First-principles data

formula; symmetry; case; theory; energy of formation [eV per atom]
Zr3YO; Pm-3m; -; r²SCAN; -1.03
Tb2SnTe; I41/amd; -; HSE; -1.26
Fe2TbB2; I4/mmm; -; r²SCAN; -0.35
V2TlSbO8; Pnma; -; HSE; -1.95
VZr15O32; P1; -; r²SCAN; -3.64
zircon-type CrNdO4; -; -; PBE0; -2.56
LaAg(CO3)2; C2/c; -; HSE; -1.90
CrMoB2; Amm2; ISPIN = 1; r²SCAN; -0.43
TaFeGe; Pnma; -; GGA-PBEsol; -0.39
Bi2Sr3BaO; I4mm; -; HSE; -1.63
Ir5Cr; Cmmm; -; r²SCAN; -0.15
Pd3Na2P3; Immm; -; r²SCAN; -0.55
Hf8CrZn7F48; C2/m; -; PBE0; -3.45
chalcopyrite BeGeP2; -; -; r2SCAN+rVV10; -0.34
CuGePSe; Pca21; -; r²SCAN; -0.22
CoNa2P2O7; P-42_1m; -; r2SCAN+U; -2.34
HgCu2SiTe4; I-4; -; r2SCAN+rVV10; -0.11
6H-SrIrO3; C2/c; -; GGA-PBEsol; -1.70
Al24In7LuP32; P-43m; -; r2SCANh; -0.68
SnSr6O8; Fm-3m; -; r²SCAN; -2.80
PtSc4Te; P2_1/m; -; r²SCAN; -0.95
β-W; -; -; GGA-PBEsol; 0.10
NbRbSBr4; C2; -; r²SCAN; -1.33
InSc11Bi12O48; C2; -; r2SCANh; -2.06